Compound  Symmetry  Theory  Result
CuF6FeMg  P42nm, tetragonal  r2SCAN+U  valence-band separation E_v1 − E_v2 within the VBM spin channel 0.00 eV
AsSSc4Se2  P2/m, monoclinic  r2SCAN meta-GGA  mean Bader charge on scandium atoms 1.62 e; mean Bader charge on arsenic atoms -1.88 e; mean Bader charge on selenium atoms -1.46 e; mean Bader charge on sulfur atoms -1.69 e
NiPSe  Pmn21, orthorhombic  r2SCAN meta-GGA  unscreened plasma frequency 4.27 eV; root-mean-square Fermi velocity 4.23 ×10⁵ m/s; ρ_0 × λ 12.5 ×10⁻¹⁶ Ω m²; lowest Drude plasma frequency 4.08 eV; maximum plasma energy ħω_p 4.46 eV; figure of merit ρλ along the optimal transport axis 11.1 ×10⁻¹⁶ Ω m²
C3H3CuN2  P21/c, monoclinic  r2SCAN+rVV10  calculated rate of change of the minimum vertical gap with the natural logarithm of volume 1.82 eV; bulk modulus B 12.3 GPa